{"compound": "WSTe", "space_group": "R3m", "method": "r²SCAN+D3(BJ)", "V/N [Å³ per atom]": 21.2}
{"compound": "hcp Pt", "space_group": "P63/mmc", "method": "GGA-PBEsol", "unit cell dimension a [Å]": 2.728, "lattice constant c [Å]": 4.692, "density ρ [g/cm³]": 21.43, "mean NN distance [Å]": 2.728, "min. Pt–1NN distance [Å]": 2.728, "longest center-to-vertex distance in the Pt coordination polyhedron [Å]": 2.826, "measured": "Pt (native platinum, Fm-3m): density 21.5 g/cm³"}